DFT results

We ran B2GP-PLYP-D3(BJ)//ωB97X-D3(BJ) on gaseous [ZnF2]2 (name: zinc difluoride dimer) (remark: not checked against measurements) and found that its IP_ad (cation rearranges during geometry optimization) is 12.85 eV, its EA_v is 0.89 eV, its AEA (anion rearranges) is 1.88 eV and its anion vertical detachment energy (after anion rearrangement) is 3.67 eV.
When the first intermediate in the aqueous cleavage of the Si-N bond of SiH2(NH2)-NHSiH3 (a cluster model of hydrogen-rich nitride or polysilazane) by acid hydrolysis with H3O⁺ (3 further explicit waters, etchant at 1 mol/L, associative path; at this point: adduct) is calculated with B3LYP-D4/C-PCM, the length of the Si–N bond to the leaving group is 1.744 Å, the Si–O bond distance (new bond) is 1.907 Å and the new bond–leaving group bond angle is 89 °.
When the reaction Si-C + H2O → Si-OH + H-C of one molecule with one Si-C bond in hydrogen-free a-SiOC containing 9 at.% carbon (Si42C10O64 cell) (at one 1.98 Å bond picked for a low product, with the attacked Si bonded to 3 O and 1 C, and the leaving C to 4 Si at angles of 108°, 108° and 120° to the bond) is calculated with rev-vdW-DF2 on r2SCAN+rVV10 geometries (remark: not checked against measurements; the glass is a bond-switching model; other bonds change too), the energy of the pre-reaction complex relative to the gas-phase molecule and the bare glass is -0.69 eV.
We ran ωB97M-V//r2SCAN+rVV10 on SiH2Cl2 adsorbed on bare monoclinic ZrO2(-111) (coverage 0.75 per nm², reacted: split into SiH2Cl (on O and Zr) and Cl (on Zr), 1 Si-Cl bond opened) (remark: not checked against measurements; other products may be lower) and found that its adsorption energy with surface reaction, referenced to the gas-phase molecule (exothermic negative) is -2.89 eV.
When CH3CCH2* dissociation to CH2CCH2* + H* at the (0001) surface of cobalt is calculated with harmonic transition-state theory on RPBE//rev-vdW-DF2, the decadic logarithm of the forward rate coefficient in s⁻¹ at 200 °C is 6.6, the decadic logarithm of the forward rate coefficient in s⁻¹ at 300 °C is 7.7 and the decadic logarithm of the forward rate coefficient in s⁻¹ at 400 °C is 8.5.
When the reaction C6H6* → cyclo[CCHCHCHCHCH]* + H* on Ru/Si-terminated CsCl-type RuSi(110) is calculated with optB88-vdW//rev-vdW-DF2 (remark: the same calculation in rev-vdW-DF2 missed its lab check; the barrier may be too low, as DFT didn't follow the whole path), the barrier height from the adsorbed reactant to the transition state is 1.11 eV and the transition-state energy referenced to the vapour-phase reactant is 0.47 eV.
When the first intermediate in the aqueous cleavage of the Si-Si bond of SiH(OH)2-SiH3 (a cluster model of silicon) by HF2⁻ (3 further explicit waters, etchant at 1 mol/L, associative path; at this point: adduct) is calculated with B3LYP-D4/C-PCM, the Si–Si_LG distance (LG: leaving group) is 2.359 Å, the Si–F bond distance (new bond) is 1.777 Å and the new bond–leaving group bond angle is 87 °.
When an In atom (with a share of the trapped electrons; neighbours O at 2.07, 2.09, 2.13 and 2.61 Å; nearest metal In at 2.75 Å; 3.02 Å from the defect) at interstitial H (charge -1; as a hydroxyl; nearest metals In at 2.6 Å, In at 2.7 Å, In at 3.0 Å, Zn at 3.0 Å and In at 3.2 Å) in amorphous indium gallium zinc oxide with an atomic ratio of In:Ga:Zn = 4:2:3 is calculated with r2SCAN ΔSCF (remark: not checked against measurements; a learned potential made the glass; metals trap two of the electrons, and in HSE06 such forms are almost never as stable as charge +1; without the cell's charged background, about 0.2 eV higher per unit of positive charge), the ΔEB(In 3d) with respect to the pristine-film In average is -0.53 eV.
When a Ru_i center in diamond-cubic Ge (Fd-3m) is calculated with DD-RSH-CAM (remark: this charge state isn't settled), the minimum Ru–Ge interatomic distance in charge state +2 is 2.50 Å, the minimum Ru–Ge interatomic distance in charge state 0 is 2.46 Å and the minimum Ru–Ge interatomic distance in charge state -1 is 2.44 Å.
We ran rev-vdW-DF2 on solid Mo(C8H10)(CO)3 (C8H10 has SMILES Cc1cccc(C)c1) (hypothetical molecular crystal, P21/m, primitive cell containing 2 f.u., structure prototype: the Cr analog) (remark: this method missed its lab check on differences between like compounds; probably too high, as the crystal has no thermal expansion or disorder) and found that its subl. entropy (298 K, 1 bar) is 209 J/(mol K).
When the reaction Ti(N(CH3)2)2(Cp)* → Ti(N(CH3)2)2* + (Cp)* on Si-terminated C54-TiSi2(111) is calculated with r2SCAN+rVV10//rev-vdW-DF2 (remark: the same calculation in rev-vdW-DF2 missed its lab check; the barrier may be too low, as DFT didn't follow the whole path; DFT didn't follow the whole path), the barrier height from the adsorbed reactant to the transition state is 1.40 eV.
We ran scalar-relativistic r2SCAN on an isolated pair of neutral S and Co atoms (lowest electronic state found, the interaction energy over the bare nuclei's repulsion) (remark: not checked against measurements) and found that its φ(r = 0.2 Å) is 0.265, its φ(r = 0.25 Å) is 0.208, its φ(r = 0.3 Å) is 0.163, its φ(r = 0.35 Å) is 0.129, its φ(r = 0.4 Å) is 0.102 and its φ(r = 0.45 Å) is 0.0821.
We ran r2SCAN with a full core hole on an O atom (neighbours Zn at 1.89 Å (which has 3 O), In at 2.18 Å (5 O), In at 2.27 Å (5 O), In at 2.27 Å (5 O); 2.61 Å from the defect) at an O vacancy (charge +2; the missing O was bonded to 2 In and 2 Zn; nearest metals Zn at 2.3 Å, In at 2.6 Å, Zn at 2.8 Å, In at 2.8 Å and Ga at 3.1 Å) in amorphous indium gallium zinc oxide with an atomic ratio of In:Ga:Zn = 5:1:3 (convolved with a 1 eV broadening function, energies calibrated on the observed peak of ZnO) (remark: such values missed their lab check; a learned potential made the glass; includes a lasting rearrangement of the glass) and found that its oxygen K-edge XAS onset (0.25 Mb cross-section threshold) is 531.99 eV, its O K-edge absorption centroid position in the 528–548 eV window is 538.12 eV and its energy of the sole O K-edge XANES peak is 533.3 eV.
When the reaction HfCl4 → HfCl3* + Cl* at a full inhibitor layer of hexanethiol (bound by HexSH + OH* → C6H13S* + H2O; 4.2 per nm²), less one molecule per cell, on amorphous HfO2 with 6.7×10¹⁴ OH/cm² (in-plane cell area 1.19 nm², pressure of the gas 10 Pa) is calculated with transition-state theory on r2SCAN+rVV10 (remark: not checked against measurements; an unconfirmed saddle; one patch of a glass that a learned potential made; with estimated vibrations), the log10 of the attempt frequency for reaction from the adsorbed state in s⁻¹ at 250 °C is 12.3 and the decadic logarithm of the rate coefficient in s⁻¹ for reaction out of the adsorbed state at 250 °C is 1.5.
We ran optB88-vdW//rev-vdW-DF2 on the reaction NbCp(CO)3* → NbCp(CO)2* + CO* on Si-terminated NbSi2(10-12) (remark: the same calculation in rev-vdW-DF2 missed its lab check; the surface itself rearranges; the barrier may be too low, as DFT didn't follow the whole path; the barrier may be far too high, as the path may not begin at the reactant's lowest pose; an earlier saddle may be higher) and found that its barrier height from the adsorbed reactant to the transition state is 0.50 eV.
When Cl atom elimination from GeCl(NH2)3 upon gas-phase electron capture to leave the Ge(NH2)3⁻ anion is calculated with PBE0-D3(BJ)//ωB97X-D3(BJ) (remark: not checked against measurements), the 0 K thermochemical threshold energy is 2.82 eV.
We ran rev-vdW-DF2//r2SCAN+rVV10 on Ta(NMe2)5 adsorbed on dried amorphous SiO2, with strained, exposed Si and 1.4 free OH per nm² (coverage 0.69 per nm², reacted: split into TaC8H24N4 (on O) and C2H6N (on Si), 1 Ta-N bond opened) (remark: the same calculation in r2SCAN+rVV10 missed its lab check; one small patch, and a learned potential made the glass; the surface is metastable, as it has a lower form; other products may be lower) and found that its adsorption energy with surface reaction, referenced to the gas-phase molecule (exothermic negative) is -3.48 eV.
We ran HSE06 on nitrogen vacancy near the a-Al2O3/a-Si3N4 interface (site with 2 Al and 2 Si neighbors in amorphous Si3N4, 0.2 Å away from interface 2) (remark: one site in one model; a metastable level; the defect moves or rebonds away from this site; includes a wider rearrangement of the stack; this method missed its lab check) and found that its (+2/+1) charge transition level above the a-Si3N4 VBM is 0.93 eV, its E_CBM(a-Si3N4) − ε(+2/+1) is 3.52 eV, its (+2/+1) charge transition level above the a-Al2O3 VBM is 3.07 eV and its E_CBM(a-Al2O3) − ε(+2/+1) is 2.37 eV.
When a vacancy of Si next to interstitial H in 3C-SiC (F-43m) (3C polytype, charge -1, spin 1, about C3v symmetry, nucleus: Si with 4 C at 1.83 to 1.91 Å, 1.83 Å from the atom with the most spin, mean of 6 alike) is calculated with r2SCAN on HSE06 geometries, the integrated spin magnetization in the atom's Voronoi volume is 0.006 electrons.
We ran r2SCAN on 4H-SiC (P63mc) with As on 2.08% of the C sites (1.0×10²¹ cm⁻³) (periodic array of neutral dopants, site beside 4 Si (hexagonal), at the undoped r2SCAN lattice, site symmetry 3m, no spin-orbit coupling) (remark: the same calculation in HSE06 missed its lab check; another form is close in energy, and other methods may prefer it; the Fermi level is uncertain) and found that its Fermi level relative to the valence band maximum is 2.801 eV.
When the reaction N-SiH2Cl* + H → N-SiHCl* + H2 (hydrogen abstraction by a radical; following N-H* + SiH2Cl2 → N-SiH2Cl* + HCl; the grafted Si is bonded to one NH of the surface) on β-Si3N4(0001) surface with 6.0 NH2/nm² and 6.0 NH/nm² (in-plane supercell area 1.50 nm²) is calculated with r2SCAN+rVV10 (remark: not checked against measurements), the activation energy with respect to the adsorbed reactant is 0.02 eV, the ΔE‡ measured from the infinitely separated reactants is -0.09 eV, the ΔE‡_rev (adsorbed products) is 0.61 eV and the effective energy barrier including the desorption step (largest climb from any state to any later state) is 0.05 eV.
We ran r2SCAN+rVV10 on monoclinic (P21/c) Hf0.5Zr0.5O2 with La on 6.25% of the cation sites, compensating vacancies on 1.56% of the O sites and uncompensated vacancies on 1.56% of the O sites (stress-free, one quasi-random Hf15Zr15La2O62 cell) and found that its lattice parameter β of the monoclinic cell is 98.4 ° and its V per cation is 35.04 Å³.
We ran PBEsol + Boltzmann transport with a constant relaxation time on NiPdP (P-62m) (DFT-r2SCAN optimised crystal structure) (remark: the same calculation in r2SCAN missed its lab check on Hall coefficients for a constant mean free path; a component's sign depends on the scattering that is assumed) and found that its normal Hall coefficient at 295 K (low field along a, negative for n-type conduction) is 1.92 ×10⁻¹⁰ m³/C, its 295 K low-field ordinary Hall coefficient (B along c, electrons negative, holes positive) is -0.372 ×10⁻¹⁰ m³/C and its ordinary Hall coefficient R0 in the weak-field limit at 295 K, averaged over directions (negative for electron-like carriers) is 1.16 ×10⁻¹⁰ m³/C.
We ran PBEsol on Ag-alloyed Rh(111), with a top-layer Ag fraction of 0.25 (remark: the added element's arrangement is assumed) and found that its workfunction is 5.20 eV.
When the gas-phase reaction ReCp(CO)2(py) → ReCp(CO)(py) + CO (py: pyridine) is calculated with a collision-limit estimate on PBE0-D3(BJ) (remark: not checked against measurements; a ground state's spin is unsure), the log10 of an upper bound on the high-pressure rate constant in s⁻¹ at 200 °C is -14.1, the log10 of an upper bound on the high-pressure rate constant in s⁻¹ at 300 °C is -8.5 and the log10 of an upper bound on the high-pressure rate constant in s⁻¹ at 400 °C is -4.5.
When a Cl atom (bonded to Ti; one of 4 alike) of gaseous titanium tetrachloride (TiCl4) (free molecule) is calculated with PBEsol ΔSCF on r2SCAN+rVV10 geometries, the chlorine 2p3/2 ionisation energy referred to the vacuum level and calibrated against one measured line is 206.03 eV and the EB(Cl 2p3/2) − EB(Cl 2p3/2, Cl bonded to H in HCl gas) is -1.36 eV.
When a shorted capacitor of polar (Pca21) Hf0.5Zr0.5O2 (111) between Ru(0001) electrodes (6 cation planes thick, ordered alloy, hcp Ru strained to fit the film, abrupt single-domain model, polarization counted from cubic fluorite, with Nb in place of all the outermost cations and 1/2 O added for each outermost cation at its top interface, at the bottom electrode) is calculated with PBEsol with a finer k-mesh on r2SCAN+rVV10 geometries (remark: the same calculation in r2SCAN+rVV10 missed its lab check; includes any change in the interface's bonding), the change in electron Schottky barrier height on polarization reversal (P away from minus toward the electrode) is -0.10 eV.
We ran B2GP-PLYP-D3(BJ)//ωB97X-D3(BJ) on the gas-phase dissociative ionization e⁻ + ZrCl3(NEt2) → ZrCl3 + NEt2⁺ (rearranged) + 2 e⁻ (remark: not checked against measurements) and found that its 0 K thermochemical threshold energy is 9.11 eV.
We ran r2SCAN on a Mo_Ga center in hexagonal GaN (charge state +3) (remark: such values missed their lab check, which had only other elements) and found that its initial-state Ga 2p BE shift vs. the perfect crystal (avg. of 12 atoms, 3.3 Å from defect center) is 1.39 eV.
We ran PBEsol on the 8-formula-unit perovskite SrTiO3 cell containing 1 Sc in place of Ti and 1 H on interstitial sites (lowest-energy config. found, stress = 0, SG P1, pseudocubic a ≤ b ≤ c, single domain, 0 K, const. strain) (remark: the same calculation in r2SCAN+rVV10 missed its lab check; seems to include a switch that may be irreversible; the cell is polar, so this may be a frozen ferroelectric's response; its symmetry isn't settled; omits the quantum motion that keeps real SrTiO3 non-polar) and found that its large-signal εr (E ∥ b, ±1 MV/cm) is 147, its polarisation response to a 1 MV/cm field along b, in the less polarisable sense is 10.25 μC/cm2, its Wst (1 MV/cm, E ∥ b, stiffer sense) is 3.78 J/cm³, its field-induced polarization at 1 MV/cm along b in the softer sense is 15.65 μC/cm2 and its ESD at 1 MV/cm along b (softer bias polarity) is 3.71 J/cm³.
When the aqueous cleavage of the Si-O bond of Si(CH2NH2)(OH)2-OSiH3 (a cluster model of a low-k film or a silane's monolayer) by HF2⁻ (3 added explicit waters, c(etchant) = 1 mol/L, along the associative path) is calculated with ωB97M-V/SMD//B3LYP-D4 (remark: this method missed its lab check), the ΔG‡(25 °C, largest rise from reactants or any earlier minimum) is 48.9 kJ/mol and the decadic logarithm of the Eyring–Polanyi rate per bond in s⁻¹ at 25 °C with etchant at 1 mol dm⁻³ is 4.2.
When the gas-phase bond fission of CrOF yielding CrO + F is calculated with B2GP-PLYP-D3(BJ)//ωB97X-D3(BJ) (remark: not checked against measurements; spin-contaminated), the BDE(0 K) is 5.73 eV.